interstitial Ge in amorphous SiOCN containing 11% H (q = +2, ensemble mean over amorphous models, lowest-energy site in each) was studied in DFT (r2SCAN) (remark: this method missed its lab check; the glass is a bond-switching model), where its nearest-neighbor distance of Ge equals 2.04 Å.